Calculated properties

At the r²SCAN level, Mn1 Nb3 Se6 (P6<sub>3</sub>22, No. 182) shows a volume of 21.0 Å³ per atom.

At the HSE06 level, interstitial N in monoclinic HfO2 (P21/c) (remark: N_i(-3) can rearrange into a lower defect; the host may rearrange around N_i(-3); N_i can rearrange into a lower defect) shows a net spin moment (charge -3) of 0 μB.

At the r²SCAN with HSE06 band edges level, F on O's site in Sr2ZnSi2O7 (P-421m) (site 4e at 0.36 0.86 0.74, in the growth that favours it most) shows a formation energy with Fermi level in mid gap of 0.56 eV.

According to r²SCAN with HSE06 band edges, F<sub>Se</sub> in Ag2 Bi1 Sb1 Se4 (Imma, No. 74) (site 8i at 0.24 0.25 0.0) (remark: further charges may be stable) has a transition level above valence band (+1/-1) of 0.63 eV and a transition level below conduction band (+1/-1) of 0.03 eV.

According to r²SCAN, the (010) Al1 Mo1 O7 V1 surface (Pnma, No. 62) (top layer 2 O, then AlVMoO<sub>3</sub>, from the bulk band edges) has an electron affinity of 6.25 eV.

At the HSE06 level, F<sub>Te</sub> in Ca5 Mg1 Te6 (C2/m, No. 12) (site 4i at 0.26 0 0.74) (remark: further charges may be stable) shows a transition level above valence band (+1/-1) of 2.16 eV and a transition level below conduction band (+1/-1) of 0.21 eV.

At the r²SCAN with HSE06 band edges level, indium-site samarium in Sc3InS6 (R3) (in the growth environment that most promotes this defect) shows a formation energy with Fermi level at valence band top (charge +2) of 0.33 eV and a formation energy with Fermi level at valence band top (charge 0) of 0.32 eV.

At the r²SCAN level, the (10-11) surface of SrYPd4In2 (P-6m2) (ending in In over Y) shows a work function of 3.50 eV.

According to r²SCAN+rVV10 with HSE06 band edges, interstitial H in BiSiSe3 (R-3) (in the growth that favours it most) has a formation energy with Fermi level in mid gap of 1.54 eV.

According to HSE06, As on Ga's site next to O on As's site in zinc-blende GaAs (F-43m) (remark: the host may rearrange around O_As(-1)) has a binding energy (positive if they attract) (Fermi level at the conduction band's bottom) of 1.52 eV.

At the HSE06 level, a V<sub>Ge</sub>-Sn<sub>Ge</sub> pair in zinc-blende Si<sub>0.5</sub>Ge<sub>0.5</sub> (an ordered alloy) (remark: Sn_Ge–v_Ge(-2) can rearrange into a lower defect) shows a net spin moment (charge -2) of 2 μB.

At the HSE06 level, a Si<sub>Ga</sub>-Si<sub>Ga</sub> pair in gallium monophosphide shows a binding energy (positive if they attract) (Si_Ga(+1) + Si_Ga(+1) → Si_Ga–Si_Ga(+2)) of -0.37 eV, a binding energy (positive if they attract) (Si_Ga(+1) + Si_Ga(+1) + e⁻ → Si_Ga–Si_Ga(+1)) of 0.13 eV and a binding energy (positive if they attract) (Si_Ga(+1) + Si_Ga(+1) + 2 e⁻ → Si_Ga–Si_Ga(0)) of 0.38 eV.

According to r²SCAN with HSE06 band edges, H<sub>i</sub> in strontium dinitrate (Pa-3, No. 205) (remark: further charges may be stable) has a transition level above valence band (+1/-1) of 3.30 eV and a transition level below conduction band (+1/-1) of 2.58 eV.

According to r²SCAN, the (001) Gd11 O24 Y5 surface (C2, No. 5) (top layer GdO<sub>3</sub>, then 2 Gd, from the bulk band edges) has an electron affinity of 0.69 eV.

According to r²SCAN, the (101) B2 C2 La1 surface (P4/mbm, No. 127) (top layer a half-occupied layer of La, then BC) has a tensile surface stress averaged over directions of 0.8 N/m.

According to r²SCAN, the (110) lead(II) titanate surface (P2/c, No. 13) (top layer O, then PbTi) has a tensile surface stress averaged over directions of 1.4 N/m.

At the r²SCAN level, neutral V<sub>Au</sub> in alpha2-Au<sub>3</sub>Zn (site 8e at 0.25 0.25 0.25, Au-rich) shows a formation energy of 0.30 eV.

At the r²SCAN with HSE06 band edges level, Nd on Zn's site in ZnV2O6 (Pbcn) shows a unpaired electrons outside 4f shells (charge +1) of 0.00 and a unpaired electrons outside 4f shells (charge 0) of 1.

At the r²SCAN level, the (100) surface of CrP (Pnma) (ending in P over Cr) shows an outer atoms move out from slab middle (P) of -0.14 Å.

According to DD-RSH-CAM, Li<sub>Cd</sub> in ordered Cd<sub>0.25</sub>Zn<sub>0.75</sub>Se (P-43m, No. 215) (remark: further charges may be stable) has a transition level above valence band (+1/-1) of 0.39 eV and a transition level below conduction band (+1/-1) of 2.31 eV.

According to r²SCAN with HSE06 band edges, Co on Zn's site in Zn2WO4 (C2/c) has a transition level above valence band (+1/0) of 0.20 eV, a transition level below conduction band (+1/0) of 1.67 eV, a transition level above valence band (0/-1) of 1.09 eV and a transition level below conduction band (0/-1) of 0.78 eV.

According to r²SCAN with HSE06 band edges, V<sub>B</sub> in B2 Ba1 Hf1 O6 (R-3c, No. 167) (remark: further charges may be stable) has an emission width at 300 K (electron capture at charge -2) of 0.73 eV.

According to r²SCAN, the (101) Hf2 In1 Nb1 surface (P4/mmm, No. 123) (top layer Hf, then In) has a work function of 3.65 eV.

At the r²SCAN level, neutral V<sub>Ba</sub> in Ba1 Ir2 Si2 (P2<sub>1</sub>/c, No. 14) (Ba-rich) shows a formation energy of 3.70 eV.